crystal  space group  functional  remark  direction-averaged hole mass mh (harmonic mean) [m0]
LaSbAs2O8  I-4, No. 82  DFT-LDA  -  0.954
CrAl4  Im-3m, No. 229  HISS  doubtful: the gap is so narrow that the bands may be inverted  0.346
Sc3In3AlN7  R3m, No. 160  MGGAC  -  0.560
Cd3MgS2Se2  P3m1, No. 156  GLLB-SC  -  0.475
Sr2AgP  R-3m, No. 166  WC  doubtful  0.709
NaLiH6PtO6  P3, No. 143  GGA-PBEsol  doubtful  2.949
Ag2Sc4BiAsSe4  C222  MS0  doubtful  1.316
Ca2V2O7  C2/m, No. 12  TASK  doubtful  4.112